Simulation summary

| compound | space group | functional | remark | formation energy from the elements [eV per atom] |
|---|---|---|---|---|
| monoclinic Bi2SrBaO2Se3 | Cm | HSE06 hybrid DFT | - | -1.58 |
| rhombohedral PbBaSSe | R3m | DFT (PBEsol) | - | -1.31 |
| tetragonal GaInLi2Te4 | I-4 | SCAN+rVV10 | - | -0.68 |
| cubic AuLaNaAs | F-43m | PET-OMat-S (machine-learned potential) | - | -0.83 |
| trigonal Y6O | P-31m | HSE06 hybrid DFT | doubtful: it includes the strain energy of another functional's geometry | -0.82 |
| hexagonal Zn3Pt2Sc | P6/mmm | TM | - | -0.62 |
| ScAgCuCd | F-43m | DFT-LDA | doubtful: it includes the strain energy of another functional's geometry | -0.23 |
| Na2AcYTe2S2 | P2/m | r2SCAN meta-GGA | - | -1.79 |
| tetragonal HfTa2C2Si | I4mm | PET-MAD-S 1.6 (machine-learned potential) | - | -0.43 |
| tetragonal GaRb2F5 | P4/mmm | DFT (PBEsol) | - | -2.81 |
| Ge3As4 | P-43m | mBEEF | - | 0.00 |
| orthorhombic MoTaAsP | Imm2 | HSE06 hybrid DFT | doubtful: it includes the strain energy of another functional's geometry | -0.70 |
| cubic TlIrFeHf | F-43m | RPA@r2SCAN | - | -0.14 |
| monoclinic ordered Si0.5Ge0.375Sn0.125 | Pm | r2SCAN+SOC | - | 0.08 |
| tetragonal HgPdYGe2 | I-4m2 | MACE-MPA-0 (machine-learned potential) | - | -0.43 |
| cubic GaZnPdRu | F-43m | DFT (PBEsol) | - | -0.40 |